HSE06+D3 predicts that Te$_{2}$Se [P6$_{3}$mc] (+1% uniaxial strain parallel to [1-100]) (remark: without LO-TO splitting) has a highest optical phonon frequency at Γ of 209 1/cm.

PET-OMAD-S (machine-learned potential) gives CaPdCuGa [R3m] (remark: without LO-TO splitting) a highest optical phonon frequency at Γ of 218 1/cm.

SevenNet-0 (machine-learned potential) gives HfV$_{2}$PtS$_{8}$ [C2/m] (remark: without LO-TO splitting) a highest optical phonon frequency at Γ of 319 1/cm.

SevenNet-0+D3(BJ) (machine-learned potential) predicts that In$_{2}$NP [P3m1] (biaxially strained by -1.5% in the (0001) plane) (remark: without LO-TO splitting) has a highest optical phonon frequency at Γ of 478 1/cm.

DFT-PBEsol predicts that KLi$_{2}$BP$_{2}$ [I4/mmm] (remark: without LO-TO splitting) has a highest optical phonon frequency at Γ of 1132 1/cm.

MACE-MPA-0 (machine-learned potential) predicts that NaBiHf$_{2}$O$_{6}$ [Imm2] (+1% uniaxial strain parallel to [001]) (remark: without LO-TO splitting) has a highest optical phonon frequency at Γ of 754 1/cm.

DFT-PBEsol gives IrPt$_{3}$ [Pmmm] (remark: without LO-TO splitting) a highest optical phonon frequency at Γ of 196 1/cm.

DFT-PBEsol predicts that RbKPdBr$_{4}$ [Pmmm] (under 3 GPa) (remark: without LO-TO splitting) has a highest optical phonon frequency at Γ of 266 1/cm.